Simulation summary

Task: estimate the MACE-MPA-0 (machine-learned potential) result for the point defect V_{Th} (q = 0) in ThTa2O7 [P-1] (relative to the pure elements, supercell of 40 atoms).
Answer: formation energy 14.60 eV

Task: estimate the DFT (LDA) result for a neutral Ga vacancy (site 3 of 4) in Ga2PAs [Pmc21] (32-atom cell, from the pure elements) (remark: doubtful: it includes the strain energy of another functional's geometry).
Answer: formation energy 3.50 eV

Q: What does DFT-r2SCAN give for the point defect Co_{Ru} (q = 0) (site 2 of 3) in Ru5CoAl6 [P4/mmm] (relative to the pure elements, supercell of 24 atoms)?
A: The formation energy is 0.49 eV.

Task: estimate the MS0 result for a neutral Ti vacancy in TiSi2NbC4 [P3m1] (32-atom cell, from the pure elements) (remark: doubtful: it includes the strain energy of another functional's geometry).
Answer: formation energy 6.09 eV

Task: estimate the DFT-PBEsol result for the point defect V_{Hg} (q = 0) (next to 4 S) in Hg2Zn4S3Se3 [P1] (relative to the pure elements, supercell of 24 atoms).
Answer: formation energy 2.48 eV

Q: What does DFT-HSE06 give for the point defect Vac_{V} (q = 0) in V2MoCr [Fm-3m] (relative to the pure elements, supercell of 32 atoms) (remark: doubtful: it includes the strain energy of another functional's geometry)?
A: The formation energy is 3.85 eV.

Q: What does r2SCAN+SOC give for the point defect V_{Hf} (q = 0) in ordered Hf0.5Zr0.5Zn [P4/mmm] (relative to the pure elements, supercell of 32 atoms)?
A: The formation energy is 2.20 eV.

Task: estimate the DFT-r2SCAN result for a neutral Si vacancy (next to 3 Mo, 6 Si, 2 Ti and 1 Zr) in ZrTiMo2Si4 [Pmm2] (32-atom cell, from the pure elements).
Answer: formation energy 2.37 eV

Q: What does WC give for a neutral Zr vacancy in HfZrAg [P4/nmm] (24-atom cell, from the pure elements) (remark: doubtful: it includes the strain energy of another functional's geometry)?
A: The formation energy is 2.90 eV.

Q: What does DFT-HSE06 give for the point defect Ag_{Cu} (q = 0) in Ni3AgCu2Sn2 [P-4m2] (relative to the pure elements, supercell of 32 atoms) (remark: doubtful: it includes the strain energy of another functional's geometry)?
A: The formation energy is 0.51 eV.

Task: estimate the DFT-PBEsol result for a neutral P vacancy (site 7 of 8) in InGaP2 [R3m] (48-atom cell, from the pure elements).
Answer: formation energy 3.03 eV

Q: What does DFT-PBEsol give for the point defect V_{La} (q = 0) (10-fold site) in La5Pd5Zn2 [C2/m] (relative to the pure elements, supercell of 36 atoms)?
A: The formation energy is 2.25 eV.

Task: estimate the PET-OMat-S (machine-learned potential) result for the point defect V_{Zn} (q = 0) (6-fold site) in SrZn2In [R3m] (relative to the pure elements, supercell of 32 atoms).
Answer: formation energy 0.77 eV

Q: What does r2SCAN+rVV10 give for the point defect V_{Si} (q = 0) (next to 2 C) in Si2C [I-4m2] (Si-rich limit, 54-atom supercell) (remark: doubtful)?
A: The formation energy is -0.16 eV.

Q: What does PET-MAD-S 1.6 (machine-learned potential) give for the point defect V_{Mg} (q = 0) in Mg2Zn3Al [R-3m] (relative to the pure elements, supercell of 24 atoms)?
A: The formation energy is 0.96 eV.

Task: estimate the DFT-PBEsol result for the point defect V_{Si} (q = 0) (site 3 of 6) in ordered Sn0.5Si1.5GeC [Pm] (relative to the pure elements, supercell of 32 atoms).
Answer: formation energy 0.38 eV